Simulation summary

Formula, Symmetry, Theory, Result
(1 2 1)-oriented HfPt4 surface, I4/m, the study of adsorption in HSE06+D4 (starting from r²SCAN's structures), "H* adsorption energy ΔE_ads (hybrid DFT, HSE06+D4) -0.79 eV; S* adsorption energy ΔE_ads (hybrid DFT, HSE06+D4) -2.15 eV; HSE06-D4 adsorption energy of H relative to that of S 1.37 eV"
wurtzite ZnO, P6_3mc, HSE, "HSE06 Fermi surface complexity factor for electrons 1; HSE06 electron effective mass along the lightest direction 0.25 m_e; HSE06 electron effective mass along the heaviest direction 0.26 m_e; assured n-type complexity factor calculated with the HSE06 hybrid functional 1; assured conduction-band density of states effective mass at the HSE06 level 0.25 m_e; smallest vertical energy difference, up to 5 eV, between the electron band and the next band near the conduction band edge in HSE06 4.57 eV"